amorphous-phase GeSe2, one H2O molecule, at the transition state in the bottleneck of one simulation cell, centered 2.38 Å from the nearest atom of the unperturbed glass, shortest contact H···Se 2.55 Å
functional: r2SCAN+rVV10
remark: a learned potential made the glass
sum of the net Bader charges of the molecule's atoms: -0.04 e
greatest distance between bonded atoms of the molecule: 0.971 Å
maximum atomic displacement of the glass: 1.12 Å
ΔE_strain of the amorphous host: 0.23 eV

amorphous Y2Si2O7, one N2 molecule, at one cell's bottleneck, in a ring of 4 Y, 2 Si and 6 O atoms, centred 1.15 Å from the nearest atom of the undisturbed glass, closest contact N to O 2.32 Å, at the transition state
functional: r2SCAN+rVV10
remark: a learned potential made the glass; bonds of the glass change; a lower path may be missing
sum of the net Bader charges of the molecule's atoms: -0.10 e
molecular bond distance d_mol: 1.117 Å
maximum atomic displacement of the glass: 1.65 Å
ΔE_strain of the amorphous host: 1.75 eV

amorphous SiO2 with one OH group to six Si (modelled as Si36O75H6), one Cl2 molecule, at one cell's lowest site, centred 3.03 Å from the nearest atom of the undisturbed glass, closest contact Cl to H 2.29 Å, at rest
functional: r2SCAN+rVV10
remark: the glass is a bond-switching model
sum of the net Bader charges of the molecule's atoms: -0.02 e
molecular bond distance d_mol: 2.001 Å
maximum atomic displacement of the glass: 1.15 Å
ΔE_strain of the amorphous host: 0.10 eV

amorphous-phase TiSi2O6, one Cl2 molecule, energetically preferred site in one glass model, centered 2.89 Å from the nearest atom of the unperturbed network, closest approach Cl–O at 2.83 Å, guest at rest
functional: r2SCAN+rVV10
remark: a learned potential made the glass; for the intact gas, which may also react with the glass
sum of the net Bader charges of the molecule's atoms: 0.00 e
molecular bond distance d_mol: 1.986 Å
maximum atomic displacement of the glass: 0.12 Å
ΔE_strain of the amorphous host: 0.04 eV

amorphous-phase Nb2O5, one triplet O2 molecule, at one cell's bottleneck, in a ring of 5 Nb and 5 O atoms, centred 2.16 Å from the nearest atom of the undisturbed glass, closest contact O to O 2.47 Å, at the transition state
functional: r2SCAN+rVV10
remark: a learned potential made the glass; the search can miss sites where the gas takes an electron or reacts
sum of the net Bader charges of the molecule's atoms: -0.07 e
ratio of the molecule's spin magnetic moment to its gas-phase value: 0.96
molecular bond distance d_mol: 1.225 Å
maximum atomic displacement of the glass: 0.32 Å
ΔE_strain of the amorphous host: 0.39 eV

amorphous Sc2O3, one H2 molecule, at one cell's bottleneck, in a ring of 4 Sc and 4 O atoms, centred 1.6 Å from the nearest atom of the undisturbed glass, closest contact H to O 1.69 Å, at the transition state
functional: r2SCAN+rVV10
remark: a learned potential made the glass; for the intact gas, which may also react with the glass; the top is approximate, as no saddle converged
sum of the net Bader charges of the molecule's atoms: -0.04 e
molecular bond distance d_mol: 0.769 Å
maximum atomic displacement of the glass: 0.55 Å
ΔE_strain of the amorphous host: 0.64 eV

amorphous SiO2 structure of typical density obtained via bond-switching moves, one HCl molecule, energetically preferred site in one glass model, centered 3.19 Å from the nearest atom of the unperturbed network, closest approach H–O at 1.95 Å, guest at rest
functional: r2SCAN+rVV10
remark: the glass is a bond-switching model
sum of the net Bader charges of the molecule's atoms: -0.01 e
molecular bond distance d_mol: 1.292 Å
maximum atomic displacement of the glass: 0.05 Å
ΔE_strain of the amorphous host: 0.02 eV

amorphous-phase Na2Si2O5, one triplet O2 molecule, energetically preferred site in one glass model, centered 2.87 Å from the nearest atom of the unperturbed network, closest approach O–Na at 2.55 Å, guest at rest
functional: r2SCAN+rVV10
remark: a learned potential made the glass; bonds of the glass change; the search can miss sites where the gas takes an electron or reacts
sum of the net Bader charges of the molecule's atoms: -0.07 e
ratio of the molecule's spin magnetic moment to its gas-phase value: 0.97
molecular bond distance d_mol: 1.228 Å
maximum atomic displacement of the glass: 1.47 Å
ΔE_strain of the amorphous host: 0.03 eV